Relaxed structures from a DFT study of Al(CH3)3 adsorbed on Mo(110) precovered with 5.3 Cl per nm²

They can include metastable forms and reference structures, such as a clean host or a free molecule. Learned potentials proposed many of the starting structures, and made any amorphous part.

A slab (AlC3Cl6H9Mo64), relaxed in rev-vdW-DF2 with the first 32 atoms held:
83
Lattice="10.9074 0 0 -3.6358 10.2836 0 0 0 25" pbc="T T F"
Mo 0 0 6
Mo 2.727 0 6
Mo 5.454 0 6
Mo 8.181 0 6
Mo -0.909 2.571 6
Mo 1.818 2.571 6
Mo 4.545 2.571 6
Mo 7.272 2.571 6
Mo -1.818 5.142 6
Mo 0.909 5.142 6
Mo 3.636 5.142 6
Mo 6.363 5.142 6
Mo -2.727 7.713 6
Mo 0 7.713 6
Mo 2.727 7.713 6
Mo 5.454 7.713 6
Mo 0.909 1.285 8.226
Mo 3.636 1.285 8.226
Mo 6.363 1.285 8.226
Mo 9.089 1.285 8.226
Mo 0 3.856 8.226
Mo 2.727 3.856 8.226
Mo 5.454 3.856 8.226
Mo 8.181 3.856 8.226
Mo -0.909 6.427 8.226
Mo 1.818 6.427 8.226
Mo 4.545 6.427 8.226
Mo 7.272 6.427 8.226
Mo -1.818 8.998 8.226
Mo 0.909 8.998 8.226
Mo 3.636 8.998 8.226
Mo 6.363 8.998 8.226
Mo 2.726 0.001 10.439
Mo 4.551 2.566 10.447
Mo 0.924 5.139 10.443
Mo 6.343 5.156 10.429
Mo -2.72 7.708 10.446
Mo 4.552 10.271 10.443
Mo 0 0.004 10.453
Mo -0.891 2.558 10.531
Mo 1.814 2.569 10.453
Mo 7.273 2.563 10.478
Mo -1.81 5.143 10.478
Mo 3.648 5.154 10.453
Mo 0.009 7.698 10.485
Mo 2.712 7.723 10.475
Mo 5.446 7.697 10.453
Mo 1.835 10.28 10.486
Mo 2.696 3.833 12.534
Mo 8.104 3.91 12.541
Mo 6.376 9.036 12.533
Mo 6.476 1.237 12.622
Mo 3.698 1.297 12.605
Mo -0.827 6.337 12.621
Mo 4.507 6.453 12.557
Mo -1.807 8.936 12.605
Mo 1.063 1.175 12.688
Mo 9.061 1.323 12.746
Mo 5.425 3.85 12.694
Mo -0.045 3.868 12.745
Mo 1.806 6.392 12.711
Mo 7.268 6.457 12.694
Mo 0.867 9.028 12.663
Mo 3.665 9.018 12.712
Cl 10.493 0.177 14.557
Cl 5.213 2.103 14.582
Cl 1.517 2.899 14.558
Cl 9.153 3.17 14.611
Cl 5.66 5.64 14.585
Cl -2.063 7.24 14.582
H 4.736 9.212 14.648
H -0.157 9.759 14.638
H 1.884 5.323 14.652
Al 2.169 8.106 14.819
C 1.95 6.195 15.342
C 3.904 8.938 15.338
C 0.578 9.237 15.3
H -0.048 8.574 15.918
H 3.711 9.858 15.912
H 1 10.046 15.916
H 2.838 5.959 15.953
H 1.036 6.114 15.953
H 4.378 8.18 15.985

A slab (AlC3Cl6H9Mo64), relaxed in rev-vdW-DF2 with the first 32 atoms held:
83
Lattice="10.9074 0 0 -3.6358 10.2836 0 0 0 25" pbc="T T F"
Mo 0 0 6
Mo 2.727 0 6
Mo 5.454 0 6
Mo 8.181 0 6
Mo -0.909 2.571 6
Mo 1.818 2.571 6
Mo 4.545 2.571 6
Mo 7.272 2.571 6
Mo -1.818 5.142 6
Mo 0.909 5.142 6
Mo 3.636 5.142 6
Mo 6.363 5.142 6
Mo -2.727 7.713 6
Mo 0 7.713 6
Mo 2.727 7.713 6
Mo 5.454 7.713 6
Mo 0.909 1.285 8.226
Mo 3.636 1.285 8.226
Mo 6.363 1.285 8.226
Mo 9.089 1.285 8.226
Mo 0 3.856 8.226
Mo 2.727 3.856 8.226
Mo 5.454 3.856 8.226
Mo 8.181 3.856 8.226
Mo -0.909 6.427 8.226
Mo 1.818 6.427 8.226
Mo 4.545 6.427 8.226
Mo 7.272 6.427 8.226
Mo -1.818 8.998 8.226
Mo 0.909 8.998 8.226
Mo 3.636 8.998 8.226
Mo 6.363 8.998 8.226
Mo 1.817 2.567 10.436
Mo 4.55 2.557 10.442
Mo -1.823 5.171 10.447
Mo 7.272 10.268 10.429
Mo 8.168 0.005 10.459
Mo -0.901 2.571 10.462
Mo 7.253 2.585 10.499
Mo 0.909 5.149 10.457
Mo 6.352 5.142 10.469
Mo 3.642 5.155 10.471
Mo -2.72 7.696 10.472
Mo 0.02 7.707 10.463
Mo 2.711 7.733 10.472
Mo 5.456 7.703 10.479
Mo -0.926 10.263 10.458
Mo 1.828 10.282 10.475
Mo 3.689 1.313 12.551
Mo 9.146 1.273 12.554
Mo 2.672 3.817 12.568
Mo 8.175 3.835 12.613
Mo -0.071 3.905 12.585
Mo -0.89 6.365 12.649
Mo 4.485 6.474 12.577
Mo -1.785 8.981 12.56
Mo 6.386 9.051 12.586
Mo 0.935 1.282 12.692
Mo 6.406 1.304 12.724
Mo 5.336 3.873 12.696
Mo 1.807 6.423 12.7
Mo 7.306 6.378 12.723
Mo 0.886 9.023 12.696
Mo 3.659 9.061 12.704
Cl 4.909 2.136 14.6
Cl 8.167 2.227 14.607
Cl 1.159 2.991 14.556
H 2.007 5.335 14.622
Cl 5.604 5.611 14.581
H 4.74 9.466 14.612
H -0.103 9.714 14.565
Cl -3.053 9.806 14.571
Cl -2.068 6.482 14.792
Al 2.254 8.105 14.821
C 2.028 6.195 15.337
C 3.983 9.004 15.306
C 0.595 9.162 15.253
H -0.064 8.465 15.793
H 1.104 6.083 15.926
H 4.567 8.251 15.86
H 0.945 9.963 15.925
H 2.908 5.956 15.958
H 3.718 9.842 15.971

A slab (AlC3Cl6H9Mo64), relaxed in rev-vdW-DF2 with the first 32 atoms held:
83
Lattice="10.9074 0 0 -3.6358 10.2836 0 0 0 25" pbc="T T F"
Mo 0 0 6
Mo 2.727 0 6
Mo 5.454 0 6
Mo 8.181 0 6
Mo -0.909 2.571 6
Mo 1.818 2.571 6
Mo 4.545 2.571 6
Mo 7.272 2.571 6
Mo -1.818 5.142 6
Mo 0.909 5.142 6
Mo 3.636 5.142 6
Mo 6.363 5.142 6
Mo -2.727 7.713 6
Mo 0 7.713 6
Mo 2.727 7.713 6
Mo 5.454 7.713 6
Mo 0.909 1.285 8.226
Mo 3.636 1.285 8.226
Mo 6.363 1.285 8.226
Mo 9.089 1.285 8.226
Mo 0 3.856 8.226
Mo 2.727 3.856 8.226
Mo 5.454 3.856 8.226
Mo 8.181 3.856 8.226
Mo -0.909 6.427 8.226
Mo 1.818 6.427 8.226
Mo 4.545 6.427 8.226
Mo 7.272 6.427 8.226
Mo -1.818 8.998 8.226
Mo 0.909 8.998 8.226
Mo 3.636 8.998 8.226
Mo 6.363 8.998 8.226
Mo -1.81 5.13 10.435
Mo 6.375 5.154 10.428
Mo 1.835 10.275 10.444
Mo 10.883 0.009 10.476
Mo 1.818 2.574 10.485
Mo 4.538 2.583 10.451
Mo 7.28 2.594 10.456
Mo 10.001 2.554 10.451
Mo 0.904 5.126 10.456
Mo 3.624 5.136 10.492
Mo -2.732 7.731 10.462
Mo 0.002 7.705 10.462
Mo 2.715 7.73 10.501
Mo 5.439 7.726 10.462
Mo -0.916 10.275 10.468
Mo 4.552 10.28 10.471
Mo 6.368 1.229 12.525
Mo 3.637 1.328 12.574
Mo 8.262 3.849 12.59
Mo -0.051 3.932 12.609
Mo 4.593 6.379 12.564
Mo 7.237 6.394 12.571
Mo -0.891 6.482 12.575
Mo -1.876 9.051 12.609
Mo 0.918 1.266 12.682
Mo 9.056 1.317 12.702
Mo 2.719 3.846 12.677
Mo 5.448 3.88 12.696
Mo 1.838 6.419 12.683
Mo 0.85 9.041 12.691
Mo 3.612 8.962 12.731
Mo 6.325 8.957 12.689
H 8.055 1.979 14.595
Cl 4.105 2.89 14.598
Cl 1.247 4.653 14.613
Cl 7.088 4.762 14.576
Cl 3.476 7.151 14.6
H 6.328 7.802 14.624
Cl -0.693 8.084 14.58
Cl 2.276 10.114 14.582
H 1.893 1.7 14.656
Al 10.391 0.31 14.81
C 1.2 1.167 15.349
C 8.827 1.509 15.26
C 6.511 8.67 15.315
H 1.834 0.41 15.835
H 9.256 2.359 15.812
H 8.214 0.886 15.933
H 7.429 8.388 15.853
H 5.645 8.635 15.996
H 0.926 1.953 16.072

A slab (AlC3Cl6H9Mo64), relaxed in rev-vdW-DF2 with the first 32 atoms held:
83
Lattice="10.9074 0 0 -3.6358 10.2836 0 0 0 25" pbc="T T F"
Mo 0 0 6
Mo 2.727 0 6
Mo 5.454 0 6
Mo 8.181 0 6
Mo -0.909 2.571 6
Mo 1.818 2.571 6
Mo 4.545 2.571 6
Mo 7.272 2.571 6
Mo -1.818 5.142 6
Mo 0.909 5.142 6
Mo 3.636 5.142 6
Mo 6.363 5.142 6
Mo -2.727 7.713 6
Mo 0 7.713 6
Mo 2.727 7.713 6
Mo 5.454 7.713 6
Mo 0.909 1.285 8.226
Mo 3.636 1.285 8.226
Mo 6.363 1.285 8.226
Mo 9.089 1.285 8.226
Mo 0 3.856 8.226
Mo 2.727 3.856 8.226
Mo 5.454 3.856 8.226
Mo 8.181 3.856 8.226
Mo -0.909 6.427 8.226
Mo 1.818 6.427 8.226
Mo 4.545 6.427 8.226
Mo 7.272 6.427 8.226
Mo -1.818 8.998 8.226
Mo 0.909 8.998 8.226
Mo 3.636 8.998 8.226
Mo 6.363 8.998 8.226
Mo 5.439 0.014 10.426
Mo -0.884 2.572 10.436
Mo 0.91 5.127 10.427
Mo 6.362 5.141 10.449
Mo 5.466 7.7 10.447
Mo 8.175 7.711 10.432
Mo 0.014 0.003 10.463
Mo 2.731 0.005 10.478
Mo 8.175 0 10.457
Mo 1.828 2.565 10.499
Mo 4.547 2.565 10.477
Mo 7.269 2.576 10.477
Mo 3.637 5.124 10.458
Mo 9.086 5.142 10.489
Mo -0.004 7.725 10.478
Mo 2.716 7.704 10.464
Mo -0.844 6.402 12.529
Mo 3.601 9.023 12.546
Mo 0.812 1.301 12.644
Mo 6.39 1.27 12.648
Mo 8.245 3.783 12.574
Mo 2.663 3.96 12.612
Mo 4.572 6.47 12.598
Mo 6.346 8.947 12.59
Mo 0.93 9.012 12.644
Mo 3.735 1.216 12.68
Mo 9.022 1.265 12.709
Mo 5.459 3.91 12.669
Mo 1.856 6.411 12.654
Mo 7.28 6.422 12.683
Mo -1.888 8.969 12.675
Mo 0.037 3.841 12.762
Cl 4.888 8.121 14.545
Cl 2.106 0.375 14.561
C 7.693 1.249 14.644
Cl 3.887 3.118 14.567
Cl 7.008 4.615 14.576
Cl -2.017 7.272 14.564
H 6.564 1.028 14.675
H 0.09 5.145 14.695
Cl 1.424 7.75 14.75
Al -0.488 2.237 14.875
H 8.075 0.392 15.217
H 7.754 2.149 15.274
C -0.111 4.207 15.253
H 0.76 4.098 15.921
H -1.009 4.428 15.857
H 10.204 0.258 16.534
C 10.338 1.346 16.628
H 0.372 1.524 17.173
H 9.517 1.74 17.248

A slab (AlC3Cl6H9Mo64), relaxed in rev-vdW-DF2 with the first 32 atoms held:
83
Lattice="10.9074 0 0 -3.6358 10.2836 0 0 0 25" pbc="T T F"
Mo 0 0 6
Mo 2.727 0 6
Mo 5.454 0 6
Mo 8.181 0 6
Mo -0.909 2.571 6
Mo 1.818 2.571 6
Mo 4.545 2.571 6
Mo 7.272 2.571 6
Mo -1.818 5.142 6
Mo 0.909 5.142 6
Mo 3.636 5.142 6
Mo 6.363 5.142 6
Mo -2.727 7.713 6
Mo 0 7.713 6
Mo 2.727 7.713 6
Mo 5.454 7.713 6
Mo 0.909 1.285 8.226
Mo 3.636 1.285 8.226
Mo 6.363 1.285 8.226
Mo 9.089 1.285 8.226
Mo 0 3.856 8.226
Mo 2.727 3.856 8.226
Mo 5.454 3.856 8.226
Mo 8.181 3.856 8.226
Mo -0.909 6.427 8.226
Mo 1.818 6.427 8.226
Mo 4.545 6.427 8.226
Mo 7.272 6.427 8.226
Mo -1.818 8.998 8.226
Mo 0.909 8.998 8.226
Mo 3.636 8.998 8.226
Mo 6.363 8.998 8.226
Mo 0.003 0 10.442
Mo 7.261 2.572 10.439
Mo 3.651 5.145 10.435
Mo 6.363 5.137 10.438
Mo 2.71 0.022 10.505
Mo 5.44 0.011 10.46
Mo 8.176 0.003 10.488
Mo -0.912 2.576 10.475
Mo 1.85 2.558 10.452
Mo 4.538 2.554 10.465
Mo 0.92 5.139 10.465
Mo 9.079 5.152 10.46
Mo -0.017 7.727 10.464
Mo 2.747 7.694 10.467
Mo 5.474 7.702 10.474
Mo 8.168 7.72 10.464
Mo -0.03 3.898 12.537
Mo 9.025 1.365 12.582
Mo 5.507 3.84 12.558
Mo 2.794 3.869 12.643
Mo -0.856 6.384 12.624
Mo 7.261 6.424 12.627
Mo 1.703 6.473 12.624
Mo 1.003 8.921 12.6
Mo 3.568 9.008 12.572
Mo 6.43 9.047 12.648
Mo 0.853 1.294 12.675
Mo 3.636 1.275 12.707
Mo 4.606 6.319 12.677
Mo -1.87 9.008 12.663
Mo 6.354 1.295 12.768
Mo 8.161 3.844 12.758
Cl 4.875 8.144 14.509
Cl 10.217 0.64 14.624
Cl 2.276 2.323 14.564
H -1.389 3.964 14.637
Cl 2.9 5.594 14.561
Cl -2.207 7.127 14.586
Cl -0.152 9.719 14.573
H 6.523 0.064 14.654
Al 6.628 3.06 14.93
C 6.533 1.025 15.227
C 8.571 3.754 15.193
H 7.442 0.929 15.847
H 8.405 4.655 15.801
H 5.641 0.954 15.869
H 8.849 2.911 15.851
H 5.585 5.003 16.311
H 4.524 3.575 16.369
C 5.574 3.905 16.379
H 6.004 3.622 17.356

A slab (AlC3Cl6H9Mo64), relaxed in rev-vdW-DF2 with the first 32 atoms held:
83
Lattice="10.9074 0 0 -3.6358 10.2836 0 0 0 25" pbc="T T F"
Mo 0 0 6
Mo 2.727 0 6
Mo 5.454 0 6
Mo 8.181 0 6
Mo -0.909 2.571 6
Mo 1.818 2.571 6
Mo 4.545 2.571 6
Mo 7.272 2.571 6
Mo -1.818 5.142 6
Mo 0.909 5.142 6
Mo 3.636 5.142 6
Mo 6.363 5.142 6
Mo -2.727 7.713 6
Mo 0 7.713 6
Mo 2.727 7.713 6
Mo 5.454 7.713 6
Mo 0.909 1.285 8.226
Mo 3.636 1.285 8.226
Mo 6.363 1.285 8.226
Mo 9.089 1.285 8.226
Mo 0 3.856 8.226
Mo 2.727 3.856 8.226
Mo 5.454 3.856 8.226
Mo 8.181 3.856 8.226
Mo -0.909 6.427 8.226
Mo 1.818 6.427 8.226
Mo 4.545 6.427 8.226
Mo 7.272 6.427 8.226
Mo -1.818 8.998 8.226
Mo 0.909 8.998 8.226
Mo 3.636 8.998 8.226
Mo 6.363 8.998 8.226
Mo 7.291 2.589 10.443
Mo 5.473 7.73 10.442
Mo 8.178 0.007 10.466
Mo -0.902 2.575 10.464
Mo 1.82 2.558 10.47
Mo 4.533 2.562 10.45
Mo 0.918 5.123 10.485
Mo 3.642 5.135 10.473
Mo 6.36 5.148 10.467
Mo 9.087 5.136 10.458
Mo -2.717 7.716 10.464
Mo 0.003 7.7 10.474
Mo 2.713 7.705 10.452
Mo -0.897 10.263 10.485
Mo 1.827 10.277 10.47
Mo 7.267 10.28 10.457
Mo 0.983 1.251 12.628
Mo 3.623 1.331 12.62
Mo 6.334 1.287 12.605
Mo 8.994 1.283 12.621
Mo 5.496 3.845 12.605
Mo -0.09 3.936 12.641
Mo -0.832 6.394 12.635
Mo 4.517 6.432 12.605
Mo 7.181 6.426 12.621
Mo 1.81 6.468 12.623
Mo 3.673 8.983 12.604
Mo -1.91 9.083 12.64
Mo 2.833 3.804 12.712
Mo 8.266 3.78 12.654
Mo 1.012 8.946 12.726
Mo 6.447 8.918 12.65
Cl -0.698 8.086 14.536
Cl 5.138 9.828 14.544
Cl 4.932 0.522 14.573
Cl 1.091 2.909 14.576
Cl 6.969 4.707 14.557
Cl 3.117 5.649 14.575
H -1.089 5.446 16.029
H 8.863 2.334 16.094
H 0.575 5.89 16.492
C -0.315 5.321 16.805
H 9.79 1.093 16.977
C 9.469 2.146 16.997
Al 0.061 3.416 17.142
H 2.613 3.514 17.614
H 2.046 1.828 17.672
H -0.701 5.809 17.717
H 8.786 2.259 17.858
C 1.78 2.865 17.931
H 1.742 2.916 19.033

A slab (AlC3Cl6H9Mo64), relaxed in rev-vdW-DF2 with the first 32 atoms held:
83
Lattice="10.9074 0 0 -3.6358 10.2836 0 0 0 27.5" pbc="T T F"
Mo 0 0 6
Mo 2.727 0 6
Mo 5.454 0 6
Mo 8.181 0 6
Mo -0.909 2.571 6
Mo 1.818 2.571 6
Mo 4.545 2.571 6
Mo 7.272 2.571 6
Mo -1.818 5.142 6
Mo 0.909 5.142 6
Mo 3.636 5.142 6
Mo 6.363 5.142 6
Mo -2.727 7.713 6
Mo 0 7.713 6
Mo 2.727 7.713 6
Mo 5.454 7.713 6
Mo 0.909 1.285 8.226
Mo 3.636 1.285 8.226
Mo 6.363 1.285 8.226
Mo 9.089 1.285 8.226
Mo 0 3.856 8.226
Mo 2.727 3.856 8.226
Mo 5.454 3.856 8.226
Mo 8.181 3.856 8.226
Mo -0.909 6.427 8.226
Mo 1.818 6.427 8.226
Mo 4.545 6.427 8.226
Mo 7.272 6.427 8.226
Mo -1.818 8.998 8.226
Mo 0.909 8.998 8.226
Mo 3.636 8.998 8.226
Mo 6.363 8.998 8.226
Mo 7.292 2.588 10.442
Mo 5.474 7.731 10.443
Mo 8.178 0.007 10.467
Mo -0.901 2.576 10.466
Mo 1.819 2.559 10.472
Mo 4.53 2.564 10.452
Mo 0.921 5.122 10.489
Mo 3.644 5.134 10.472
Mo 6.361 5.148 10.467
Mo 9.087 5.136 10.459
Mo -2.718 7.717 10.465
Mo 0.002 7.7 10.472
Mo 2.712 7.706 10.452
Mo -0.898 10.263 10.489
Mo 1.826 10.277 10.472
Mo 7.269 10.278 10.46
Mo 0.986 1.256 12.637
Mo 3.628 1.327 12.623
Mo 6.331 1.292 12.606
Mo 8.999 1.288 12.619
Mo 5.497 3.842 12.603
Mo -0.088 3.941 12.646
Mo -0.833 6.397 12.635
Mo 4.516 6.435 12.603
Mo 7.182 6.43 12.62
Mo 1.812 6.468 12.625
Mo 3.677 8.986 12.605
Mo -1.906 9.083 12.647
Mo 2.823 3.8 12.724
Mo 8.261 3.78 12.655
Mo 1.01 8.945 12.727
Mo 6.445 8.922 12.655
Cl 4.938 0.519 14.577
Cl 1.111 2.929 14.562
Cl 6.962 4.707 14.56
Cl 3.135 5.643 14.572
Cl -0.7 8.063 14.556
Cl 5.142 9.845 14.56
H 1.626 6.613 17.016
H 2.939 3.343 17.177
H 0.013 6.221 17.646
H 4.116 4.452 17.874
C 1.067 6.387 17.938
C 3.261 3.803 18.129
H 1.064 7.3 18.558
H 3.634 2.995 18.775
Al 1.771 4.825 18.91
H 0.157 3.443 20.321
C 0.911 4.214 20.571
H 0.378 5.013 21.109
H 1.616 3.739 21.271
